First-principles data

single tungsten adatom on the (0001) surface of ruthenium with quarter-monolayer chlorine coverage
functional: r2SCAN+rVV10
remark: this method missed its lab check on metal adatoms; the adatom is metastable, as it's lower once it enters or rearranges the surface; the slab's magnetism may be an artefact; the added element's arrangement is assumed
adsorption energy from the free atom (negative if bound): -7.156 eV

isolated Ru adatom on Cu(111) whose top layer contains Au at a fraction of 1/4
functional: r2SCAN+rVV10
remark: this method missed its lab check on metal adatoms; the added element's arrangement is assumed
adsorption energy from the free atom (negative if bound): -3.461 eV

single Cu adatom on a coherently strained Mo bilayer on a substrate of W(110)
functional: RPBE
remark: the same calculation in r2SCAN+rVV10 missed its lab check on metal adatoms; the added element's arrangement is assumed
adsorption energy from the free atom (negative if bound): -2.881 eV

Ru monomer on bare GaN(10-10)
functional: rev-vdW-DF2
remark: the same calculation in r2SCAN+rVV10 missed its lab check on metal adatoms
adsorption energy from the free atom (negative if bound): -3.310 eV

single copper atom supported on bare α-Al2O3(0001)
functional: PBEsol
remark: the same calculation in r2SCAN+rVV10 missed its lab check on metal adatoms
adsorption energy from the free atom (negative if bound): -1.204 eV

adsorbed H monomer on the p(2×2) buckled-dimer phase of clean Si(100)
functional: HSE06+D3(BJ)//r2SCAN+rVV10
remark: not checked against measurements; D3's coefficients switch near this geometry
adsorption energy from the free atom (negative if bound): -3.157 eV

a single Ru adatom on Mo(110) with Pt in a quarter of its top layer
functional: RPBE
remark: the same calculation in r2SCAN+rVV10 missed its lab check on metal adatoms; the added element's arrangement is assumed
adsorption energy from the free atom (negative if bound): -5.623 eV

a single Ir adatom on Rh(111) under 1.5% of biaxial tension
functional: PBEsol
remark: the same calculation in r2SCAN+rVV10 missed its lab check on metal adatoms; functionals disagree on its spin
adsorption energy from the free atom (negative if bound): -6.035 eV

a single Ir adatom on bare InAs(110)
functional: HSE06+D3(BJ)//r2SCAN+rVV10
remark: the same calculation in r2SCAN+rVV10 missed its lab check on metal adatoms; the adatom is metastable, as it's lower once it enters or rearranges the surface; it lies within the top layers, so is no ordinary adatom
adsorption energy from the free atom (negative if bound): -4.641 eV

a single Cr adatom on bare TiN(100)
functional: r2SCAN+rVV10
remark: this method missed its lab check on metal adatoms; the program warned about an electronic state
adsorption energy from the free atom (negative if bound): -1.271 eV

adsorbed Si monomer on clean W2N(001) in the tetragonal β-Mo2N-type phase
functional: RPBE
remark: not checked against measurements; the surface is metastable, as it has a lower form
adsorption energy from the free atom (negative if bound): -5.332 eV

Co self-adatom on Co(0001) with 25 at.% Zr in the outermost layer
functional: RPBE
remark: the same calculation in r2SCAN+rVV10 missed its lab check on metal adatoms; the added element's arrangement is assumed
adsorption energy from the free atom (negative if bound): -3.898 eV

a single Mo adatom on two layers of pseudomorphic W on Ta(110)
functional: RPBE
remark: the same calculation in r2SCAN+rVV10 missed its lab check on metal adatoms; the added element's arrangement is assumed
adsorption energy from the free atom (negative if bound): -4.925 eV

Ta monomer on bare AlN(10-10)
functional: PBEsol
remark: the same calculation in r2SCAN+rVV10 missed its lab check on metal adatoms
adsorption energy from the free atom (negative if bound): -5.323 eV

Cu/Ir(110) (single adatom)
functional: RPBE
remark: the same calculation in r2SCAN+rVV10 missed its lab check on metal adatoms
adsorption energy from the free atom (negative if bound): -3.378 eV

H/Al(111) (single adatom)
functional: RPBE
remark: not checked against measurements
adsorption energy from the free atom (negative if bound): -2.018 eV